Calculated properties

crystal & space group & functional & result \\
\hline
Cd₄Se₃Te & P3m1 & DFT (PBEsol) & formation energy -0.51 eV per atom \\
half-Heusler ScNiSb & - & DFT (PBEsol) & volume 18.3 Å³ per atom \\